Simulation summary

Task: estimate the DD-r2SCAN result for the N-Y pair (N<sub>O</sub>–Y<sub>Hf</sub>) in monoclinic HfO<sub>2</sub> [P2<sub>1</sub>/c] (ground-state structure at each charge state q) (remark: the supercell may bias an open shell's anisotropy; not checked against measurements).
Answer: formation energy shift per percent of tensile biaxial (001) strain, q = +3, at E<sub>F</sub> = E<sub>V</sub> -140 meV/% and rate of change of formation energy with axial tensile strain, stress applied along [100] only, charge +3, electron chemical potential at the valence band maximum -73 meV/%

Task: estimate the DD-r2SCAN result for the Zr-vacancy pair (Zr<sub>Si</sub>–Va<sub>Si</sub>) in α-quartz SiO<sub>2</sub> (ground-state structure at each charge state q) (remark: the supercell may bias an open shell's anisotropy; depends on the cell's size; not checked against measurements).
Answer: formation energy shift per percent of tensile biaxial (001) strain, q = -1, at E<sub>F</sub> = E<sub>V</sub> -18 meV/%, strain sensitivity of the defect formation energy under [100] uniaxial tensile stress, signed minimum over orientations (q = -1, Fermi level at VBM) -74 meV/% and formation energy change per unit tensile strain under [100] uniaxial stress, highest value over orientations, q = -1, E<sub>F</sub> at the valence band maximum 110 meV/%

Q: What does DFT (r2SCAN) give for vanadium (V, which isn't a vacancy) on Y's site in cubic Y2O3 [Ia-3] (in its lowest form at each charge) (remark: the supercell may bias an open shell's anisotropy; not checked against measurements)?
A: The formation energy shift per percent of tensile biaxial (001) strain, q = -1, at E<sub>F</sub> = E<sub>V</sub> is 50 meV/%, the strain sensitivity of the defect formation energy under [110] uniaxial tensile stress, signed minimum over orientations (q = -1, Fermi level at VBM) is 8 meV/% and the formation energy change per unit tensile strain under [110] uniaxial stress, highest value over orientations, q = -1, E<sub>F</sub> at the valence band maximum is 32 meV/%.

Q: What does DFT (r2SCAN) give for the Nb-Sr pair (Nb<sub>Zr</sub>–Sr<sub>Zr</sub>) in monoclinic ZrO<sub>2</sub> [P2<sub>1</sub>/c] (ground-state structure at each charge state q) (remark: the supercell may bias an open shell's anisotropy; not checked against measurements)?
A: The formation energy shift per percent of tensile biaxial (001) strain, q = -2, at E<sub>F</sub> = E<sub>V</sub> is -264 meV/% and the rate of change of formation energy with axial tensile strain, stress applied along [100] only, charge -2, electron chemical potential at the valence band maximum is -136 meV/%.

Q: What does DD-r2SCAN give for the vacancy-F pair (Va<sub>Ca</sub>–F<sub>i</sub>) in fluorite CaF<sub>2</sub> (ground-state structure at each charge state q) (remark: the supercell may bias an open shell's anisotropy; not checked against measurements)?
A: The minimum dE_f/dε over defect orientations for biaxial tensile strain in the (001) plane, charge state 0 is -130 meV/%, the upper bound over defect orientations of the formation energy change per unit tensile biaxial strain in the (001) plane, defect charge 0 is -75 meV/%, the rate of change of the formation energy with uniaxial-stress tensile strain along [110], q = 0, lowest value over orientations is -53 meV/% and the strain sensitivity of the defect formation energy under [110] uniaxial tensile stress, signed maximum over orientations (q = 0) is 1 meV/%.

Q: What does hybrid DFT (HSE06) give for the Mg-W pair (Mg<sub>Hf</sub>–W<sub>Hf</sub>) in ZrHfO<sub>4</sub> [Pc] (ordered phase of the alloy, minimum-energy defect configuration at each q) (remark: the supercell may bias an open shell's anisotropy; not checked against measurements)?
A: The formation energy shift per percent of tensile biaxial (001) strain, q = -2, at E<sub>F</sub> = E<sub>V</sub> is 28 meV/% and the rate of change of formation energy with axial tensile strain, stress applied along [100] only, charge -2, electron chemical potential at the valence band maximum is 54 meV/%.

Task: estimate the DFT (r2SCAN) result for the Mo-N pair (Mo<sub>In</sub>–N<sub>O</sub>) in bixbyite In<sub>2</sub>O<sub>3</sub> (ground-state structure at each charge state q) (remark: the supercell may bias an open shell's anisotropy; not checked against measurements).
Answer: min. slope of formation energy vs. (001) biaxial tensile strain across orientational variants of the defect, q = +1, E<sub>F</sub> = VBM 16 meV/%, maximum dE_f/dε over defect orientations for biaxial tensile strain in the (001) plane, q = +1, E<sub>F</sub> at the VBM 48 meV/%, strain sensitivity of the defect formation energy under [110] uniaxial tensile stress, signed minimum over orientations (q = +1, Fermi level at VBM) -4 meV/% and formation energy change per unit tensile strain under [110] uniaxial stress, highest value over orientations, q = +1, E<sub>F</sub> at the valence band maximum 23 meV/%

Task: estimate the hybrid DFT (HSE06) result for the Y-Y pair (Y<sub>Hf</sub>–Y<sub>Hf</sub>) in hafnon (HfSiO<sub>4</sub>) (ground-state structure at each charge state q) (remark: the supercell may bias an open shell's anisotropy; not checked against measurements).
Answer: formation energy shift per percent of tensile biaxial (001) strain, q = -1, at E<sub>F</sub> = E<sub>V</sub> -366 meV/%, strain sensitivity of the defect formation energy under [100] uniaxial tensile stress, signed minimum over orientations (q = -1, Fermi level at VBM) -191 meV/% and formation energy change per unit tensile strain under [100] uniaxial stress, highest value over orientations, q = -1, E<sub>F</sub> at the valence band maximum -158 meV/%